Q: What does ωB97M-V//r2SCAN+rVV10 give for (cyclopentadienyl)indium adsorbed on a full inhibitor layer of (dimethylamino)trimethylsilane (bound by SiMe3(NMe2) + H* → SiC3H9* + C2H7N; 2.5 per nm²) on non-crystalline HfO$_2$ with 6.7 surface OH groups per square nanometer (simulation cell cross-section 1.19 nm²) (remark: not checked against measurements; one patch of a glass that a learned potential made)?
A: The molecular adsorption energy (negative if bound) is -0.77 eV.